First-principles data

Substitutional scandium in Si (charge 0, spin 1/2, about Cs symmetry, nucleus: Si with 4 Si at 2.35 to 2.36 Å, 3.39 Å from the atom with the most spin, mean of 3 alike) was studied in r2SCAN on HSE06 geometries (remark: sensitive to the k-mesh), where its local spin population from Voronoi analysis equals 0.031 electrons. Within PBEsol on HSE06 geometries, Mg on Hf's site next to N on O's site in monoclinic HfO2 (space group P21/c) (charge +2, spin 1/2, on the O site with 3 Hf at a mean 2.08 Å, about C1 symmetry, nucleus: Hf with 7 O at 2.04 to 2.25 Å, 3.06 Å from the atom with the most spin) is found to have a local spin population from Voronoi analysis of 0.014 electrons. The oxygen-fluorine pair (O_i–F_C) in 4H-SiC (space group P6_3mc) (4H polytype, charge 0, spin 1/2, on the quasi-cubic site of C, about Cs symmetry, nucleus: Si with 4 C at 1.87 to 1.90 Å, 3.06 Å from the atom with the most spin) was studied in HSE06 (remark: probably depends on the cell's size), where its local spin population from Voronoi analysis equals 0.026 electrons, its s-orbital spin population in the atom's PAW sphere equals 0.003 electrons, its p-orbital spin population in the atom's PAW sphere equals 0.005 electrons and its d contribution to the site's PAW-sphere spin magnetisation equals 0.003 electrons. A germanium vacancy defect in zincblende SiGe (an ordered alloy, charge -2, spin 1, about D2d symmetry, nucleus: Si with 3 Ge at 2.43 to 2.50 Å, with the most spin, mean of 4 alike) was studied in HSE06 (remark: a lower, rearranged state exists; the state is in doubt), where its local spin population from Voronoi analysis equals 0.232 electrons, its s-orbital spin population in the atom's PAW sphere equals 0.051 electrons, its p-orbital spin population in the atom's PAW sphere equals 0.056 electrons and its d contribution to the site's PAW-sphere spin magnetisation equals 0.003 electrons. Within PBEsol on HSE06 geometries, the hydrogen-boron pair (H_i–B_Si) in low quartz (SiO2) (charge +1, spin 1/2, about C1 symmetry, nucleus: Si with 4 O at 1.59 to 1.71 Å, 1.71 Å from the atom with the most spin) (remark: HSE06, which gave the structure, may spread the hole too far) is found to have a local spin population from Voronoi analysis of -0.005 electrons. The oxygen-phosphorus pair (O_i–P_Si) in β-Si3N4 (charge 0, spin 1/2, about Cs symmetry, nucleus: Si with 4 N at 1.73 to 1.74 Å, 3.35 Å from the atom with the most spin, mean of 2 alike) was studied in PBEsol on HSE06 geometries, where its local spin population from Voronoi analysis equals 0.002 electrons. Within r2SCAN on HSE06 geometries, a tin–oxygen divacancy (Vac_Sn–Vac_O) in rutile SnO2 (space group P4_2/mnm) (charge -1, spin 1/2, about C1 symmetry, nucleus: Sn with 6 O at 1.93 to 2.13 Å, 2.09 Å from the atom with the most spin) is found to have a local spin population from Voronoi analysis of -0.006 electrons. Interstitial hydrogen in sinoite (Si2N2O) (charge 0, spin 1/2, about Cs symmetry, nucleus: Si with 1 O at 1.62 Å and 3 N at 1.72 to 1.73 Å, 3.32 Å from the atom with the most spin, mean of 2 alike) was studied in r2SCAN on HSE06 geometries (remark: this charge is never the stable one), where its local spin population from Voronoi analysis equals 0.000 electrons.